trigonal Mg2SnS3(10-10) [#164], film 9.8 angstroms in thickness by r2SCAN → average nearest-neighbour interatomic distance 2.484 Å, slab thickness d between the centres of the outermost atoms 8.995 Å, min. internuclear distance 2.309 Å
trigonal Al2NP(11-20) [#156], film 8.7 angstroms in thickness by PBE → average nearest-neighbour interatomic distance 1.987 Å, slab thickness d between the centres of the outermost atoms 8.066 Å, min. internuclear distance 1.811 Å
hexagonal gold monosulfide (AuS) [#186], (10-10) facet, film 9.9 angstroms in thickness by PBEsol → average nearest-neighbour interatomic distance 2.365 Å, slab thickness d between the centres of the outermost atoms 8.029 Å, min. internuclear distance 2.316 Å
orthorhombic platinum monogermanide(100), film 5.8 angstroms in thickness by PBE → average nearest-neighbour interatomic distance 2.499 Å, slab thickness d between the centres of the outermost atoms 4.925 Å, min. internuclear distance 2.492 Å